Calculated properties

Within HSE06-D3//r2SCAN+rVV10, N₂O on Si(100)-(2×1) bearing a NH₂–H pair on every dimer in the same-side (non-alternating) arrangement along the row (molecular adsorption, coverage 0.85 nm⁻²) (remark: not checked against measurements; at best metastable, as a reacted form is lower in r2SCAN+rVV10) is found to have an adsorption energy (negative if bound) of -0.22 eV.

Si-terminated hexagonal MoSi₂(10-11) with adsorbed MoBr₄ was studied in RPBE//rev-vdW-DF2 (remark: the same calculation in rev-vdW-DF2 missed its lab check; the surface itself rearranges), where its adsorption energy (negative if bound) equals -1.31 eV and its formation energy (against Mo(s), HBr(g) and H2(g)) equals -2.35 eV.

SiMe3(NMe2) adsorbed on α-cristobalite SiO2(101) with 2.4 OSiMe3 and 2.4 OH per nm² (molecular adsorption, coverage 0.61 nm⁻²) was studied in RPA+rSE@PBEsol//r2SCAN+rVV10 (remark: not checked against measurements; one of several forms of this termination), where its adsorption energy (negative if bound) equals -0.58 eV.

Within r2SCAN+rVV10, Mo(CO)₆ adsorbed on hydroxylated monoclinic HfO₂(-111), with 2.3 terminal OH, 2.3 bridging OH and 2.3 H₂O per nm² (molecular adsorption, coverage 0.76 nm⁻²) (remark: not checked against measurements) is found to have an adsorption energy (negative if bound) of -0.67 eV.

Within rev-vdW-DF2//r2SCAN+rVV10, pyridine adsorbed on chlorinated rutile TiO2(110), with 2.6 terminal Cl and 2.6 bridging Cl per nm² (coverage 0.87 per nm², intact) (remark: not checked against measurements; depends on the slab's thickness) is found to have an adsorption energy (negative if bound) of -1.37 eV.

Within RPBE//rev-vdW-DF2, MoOBr adsorbed on Mo(111) (remark: the same calculation in rev-vdW-DF2 missed its lab check) is found to have an adsorption energy (negative if bound) of -5.60 eV and a formation energy (against Mo(s), HBr(g), H2O(g) and H2(g)) of -2.92 eV.

(3-aminopropyl)triethoxysilane adsorbed on amorphous Si3N4 with 4.3 NH2 and 4.3 NH per nm² (coverage 0.43 per nm², intact) was studied in HSE06-D3//r2SCAN+rVV10 (remark: not checked against measurements; one small patch, and a learned potential made the glass; the surface is metastable, as it has a lower form; a bond of the surface opens), where its adsorption energy (negative if bound) equals -1.22 eV.

Within r2SCAN+rVV10, HfF₄ on clean TiN(100) (molecular adsorption, coverage 0.86 nm⁻²) (remark: this method missed its lab check) is found to have an adsorption energy (negative if bound) of -3.07 eV.

B₂H₆ adsorbed on hydroxylated wurtzite ZnO(10-10), with 3.0 terminal OH, 3.0 bridging OH and 3.0 H₂O per nm² (molecular adsorption, coverage 0.75 nm⁻²) was studied in HSE06-D3//r2SCAN+rVV10 (remark: not checked against measurements; at best metastable, as a reacted form is lower in r2SCAN+rVV10), where its adsorption energy (negative if bound) equals -0.34 eV.

Within RPBE-D3//r2SCAN+rVV10, TaF₅ on hydroxylated monoclinic ZrO₂(-111) with 4.5 bridging OH per nm² (molecular adsorption, coverage 0.75 nm⁻²) (remark: not checked against measurements; counts from the monomer, though the vapour can be largely dimers; a bond of the surface opens) is found to have an adsorption energy (negative if bound) of -2.59 eV.

PH3 adsorbed on bare β-Ga2O3(010) (coverage 0.73 per nm², intact) was studied in r2SCAN+rVV10 (remark: not checked against measurements; the surface is metastable, as it has a lower form), where its adsorption energy (negative if bound) equals -1.25 eV.

Within r2SCAN+rVV10, HBr adsorbed on Ge(100)-(2×1), with one OH and one H on each dimer, and every OH on the same side of the row (coverage 0.78 per nm², intact) (remark: not checked against measurements; at best metastable, as a reacted form is lower in r2SCAN+rVV10) is found to have an adsorption energy (negative if bound) of -0.32 eV.

Within optB88-vdW//rev-vdW-DF2, HI adsorbed on Cu(111) (remark: the same calculation in rev-vdW-DF2 missed its lab check) is found to have an adsorption energy (negative if bound) of -0.36 eV.

Within rev-vdW-DF2, Si-terminated IrSi(011) slab (axes b < a < c) carrying adsorbed CH₂CHCCH (remark: this method missed its lab check) is found to have an adsorption energy (negative if bound) of -2.82 eV and a formation energy (against CH4(g) and H2(g)) of 4.08 eV.

Me3SiNMe2/Ir(111) (clean surface) (molecular adsorption, coverage 0.98 nm⁻²) was studied in r2SCAN+rVV10 (remark: this method missed its lab check), where its adsorption energy (negative if bound) equals -1.42 eV.

Within HSE06-D3//r2SCAN+rVV10, NbCl5 adsorbed on fluorinated α-Al2O3(0001), with 15.3 bridging F per nm² (coverage 0.73 per nm², intact) (remark: not checked against measurements) is found to have an adsorption energy (negative if bound) of -0.58 eV.

Within r2SCAN+rVV10//rev-vdW-DF2, CpH* on NiSi(111) (Ni/Si termination) (remark: the same calculation in rev-vdW-DF2 missed its lab check) is found to have an adsorption energy (negative if bound) of -2.30 eV and a formation energy (against CH4(g) and H2(g)) of 4.46 eV.

Within RPA@PBEsol//r2SCAN+rVV10, SiH₄ adsorption on clean Ia-3 Y₂O₃(111) (molecular adsorption, coverage 0.52 nm⁻²) (remark: not checked against measurements) is found to have an adsorption energy (negative if bound) of -0.60 eV.

SiH₃CH₃/CoSi₂(111) (Si-terminated) was studied in rev-vdW-DF2 (remark: this method missed its lab check), where its adsorption energy (negative if bound) equals -0.28 eV and its formation energy (against CH4(g), SiH4(g) and H2(g)) equals -0.03 eV.

RuF₃ adsorbed on aluminum-terminated RuAl(100) after deposition of 9.3 at./nm² of aluminum (slab cell with a surface area of 1.07 nm²) was studied in rev-vdW-DF2 (remark: this method missed its lab check on clean surfaces; a bond is so stretched that an adsorbate may be little more than its pieces; an adsorbed state may be short-lived), where its adsorption energy (negative if bound) equals -7.46 eV.

CH₄ adsorption on clean Ia-3 In₂O₃(111) (molecular adsorption, coverage 0.56 nm⁻²) was studied in rev-vdW-DF2//r2SCAN+rVV10, where its adsorption energy (negative if bound) equals -0.22 eV.

trimethyl(pyrrolidino)silane adsorbed on Ru(0001), with a quarter layer of O in hcp hollows (2×2) (molecular adsorption, coverage 0.99 nm⁻²) was studied in rev-vdW-DF2 (remark: not checked against measurements), where its adsorption energy (negative if bound) equals -1.23 eV.

Within HSE06-D3//r2SCAN+rVV10, atomic N adsorbed on fluorinated rutile SnO2(110), with 4.7 terminal F and 4.7 bridging F per nm² (surface coverage 0.78 /nm²) (remark: not checked against measurements; depends on the slab's thickness; at best metastable, as a reacted form is lower in r2SCAN+rVV10) is found to have an adsorption energy (negative if bound) of -0.08 eV and an adsorption energy (against half a free N2 molecule) of 4.82 eV.

Within RPBE-D3//r2SCAN+rVV10, Ta(NMe2)5 adsorbed on a free monolayer of WSe2 (coverage 0.66 per nm², intact) (remark: not checked against measurements) is found to have an adsorption energy (negative if bound) of -0.93 eV.